Simulation summary

Within r²SCAN+D3(BJ), BiSb₃Se₈ [P1] is found to have an average distance from Bi to its 5 nearest neighbors of 2.893 Å.